Simulation summary

- iridium solute at the Σ5 (310)[001] coincidence-site-lattice symmetric tilt boundary in bcc molybdenum, one solute per 0.78 nm² of GB, occupying the most loosely packed Mo site: r²SCAN (remark: this method missed its lab check) E_seg vs. substitutional solute in bulk Mo (E_seg < 0: segregation favored) -0.72 eV
- Zr segregant at the Ta-terminated Mo(110)/WC-type TaN(0001) coincidence interface, solute coverage 1 atom per 1.05 nm², 15:14 coincidence cell, 0.4° rotation, TaN strained 1.4% and -0.7%: r²SCAN (remark: not checked against measurements; an idealized interface, with no sites tried inside the TaN) segregation energy at the most stable site, relative to a substitutional site in bulk Mo (negative = favorable segregation) 0.07 eV
- Ag at the Mo(110)/β-Si3N4(0001) coincidence interface, substituting for Mo 1.1 Å from the interface plane, one solute atom per 1.05 nm², matched at 15:2 surface cells, rotated by 19.5°, Si3N4 strained by 3.6% and 1.5%: r²SCAN (remark: not checked against measurements; an idealized interface, with no sites tried inside the Si3N4) E_seg vs. substitutional solute in bulk Mo (E_seg < 0: segregation favored) -0.89 eV
- Hf at the Mo/TiN coincidence phase boundary, (110) plane of Mo against the N-terminated (111) plane of TiN, substitution at the most open Mo site, coverage one solute per 0.98 nm², 14 and 13 surface cells matched, relative rotation 0.8°, TiN strained 0.2% and -2.7%: r²SCAN (remark: not checked against measurements; an idealized interface, with no sites tried inside the TiN) E_seg vs. substitutional solute in bulk Mo (E_seg < 0: segregation favored) -0.07 eV